Calculated properties

monoclinic zirconium dioxide, hafnium–gallium complex (Hf_Zr–Ga_Zr), charge 0, spin 1/2, about C1 symmetry, nucleus: Zr with 7 O at 2.05 to 2.29 Å, 2.29 Å from the atom with the most spin
functional: hybrid DFT (HSE06)
remark: a lower, rearranged state exists
quadrupole coupling eQVzz/h of ⁹¹Zr: -35.4 MHz
field-gradient asymmetry η: 0.32
net spin on the atom (in its Voronoi cell): -0.012 electrons
net s spin on the atom (in its PAW sphere): -0.002 electrons
net p spin on the atom (in its PAW sphere): -0.001 electrons
net d spin on the atom (in its PAW sphere): -0.009 electrons

ordered Hf0.5Zr0.5O2 [No. 7], silicon–scandium complex (Si_Hf–Sc_Hf), polar orthorhombic phase, Hf and Zr in alternate (001) planes, charge 0, spin 1/2, about C1 symmetry, nucleus: Zr with 7 O at 2.04 to 2.34 Å, 3.53 Å from the atom with the most spin
functional: PBEsol on HSE06 geometries
remark: a lower, rearranged state exists
quadrupole coupling eQVzz/h of ⁹¹Zr: -33.5 MHz
net spin on the atom (in its Voronoi cell): -0.001 electrons